At the r2SCAN+rVV10 level, TiNiCuAl (F$\bar{4}$3m, no. 216) ((001) plane strained biaxially by -0.5%) shows a density of states within about 0.2 eV of the Fermi level of 0.476 states/eV per atom, a mean Fermi velocity of 3.297 10⁵ m/s, an energy relative to the unstrained cell of 0.354 meV/atom and a mean in-plane stress, positive in tension of -0.877 GPa.

According to HSE06, Zn$_2$NiSi (P6$_3$/mmc, no. 194) has a density of states within about 0.2 eV of the Fermi level of 0.220 states/eV per atom.

According to PBEsol, Sc$_4$CN (P2/m, no. 10) has a density of states within about 0.2 eV of the Fermi level of 0.969 states/eV per atom, a Drude plasma energy (mean over directions) of 3.001 eV and a resistivity times mean free path, ρλ (mean over directions) of 13.36 10⁻¹⁶ Ω m².

At the LDA (VWN) level, MoAl$_2$ (Cmcm, no. 63) shows a density of states within about 0.2 eV of the Fermi level of 0.301 states/eV per atom.